First-principles data

Calculations on In2BAl2N5 (R3m) with MACE-MPA-0 (machine-learned potential) yield a lowest zone-center optical phonon frequency (negative if imaginary) of 45.62 1/cm.